Within HISS, a Ge dangling bond (backed by two Ge and one Si) with added OH near the interface of SiO2 on relaxed Si0.25Ge0.75(001) (0.5 Å from interface 2 on the Si$_{0.25}$Ge$_{0.75}$ side) (remark: one site in one model; the site was built around H, so may be tight; a lower structure may be missing; not checked against measurements) is found to have an energy of the passivation reaction with O$_{2}$ and H$_{2}$ molecules as atom reservoirs, Fermi level at the mid-gap of Si$_{0.25}$Ge$_{0.75}$, exothermic < 0 of -3.52 eV and a reaction energy of passivation by H$_{2}$O with 1/2 H$_{2}$ released (negative if exothermic), E$_{F}$ at mid-gap of Si$_{0.25}$Ge$_{0.75}$ of -0.76 eV.